First-principles data

| formula | system | functional | remark | Arrhenius activation energy of molecular desorption (250 °C) [eV] | log10 of the rate constant of molecular desorption in s⁻¹ (150 °C) | log10 of the rate constant of molecular desorption in s⁻¹ (250 °C) | log10 of the rate constant of molecular desorption in s⁻¹ (350 °C) |
|---|---|---|---|---|---|---|---|
| amorphous SiO2 with 4.1×10¹⁴ OH/cm² | bis(cyclopentadienyl)dimethylhafnium adsorbed on a full inhibitor layer of butylphosphonic acid (bound by BuPO3H2 + OH* → PC4H10O3* + H2O; 3.4 per nm²), less one molecule per cell,, 1.45 nm² supercell | transition-state theory on optB88-vdW//r2SCAN+rVV10 | not checked against measurements; one patch of a glass that a learned potential made; the slab has a lower form; with estimated vibrations | 1.03 | 5.5 | 7.9 | 9.5 |